Calculations on Te on Ge's site at the 30° Shockley partial in cubic Ge (germanium) (space group Fd-3m, No. 227) (Burgers vector 1/6⟨112⟩, line along ⟨110⟩, glide plane (111), core structure: glide set, with its core atoms paired along the line, one defect per 16.1 Å of line) with r2SCAN yield a nearest-neighbor distance of Te at the dislocation core, charge state 0 of 2.62 angstrom, a q_Löwdin(Te) at the dislocation core, defect charge q = 0 of 0.27 e, a distance from the dislocation core center to the most stable site, q = 0 of 1.0 angstrom and a Voronoi excess volume, before segregation, of its most favourable core site at charge 0 of 1.7 %.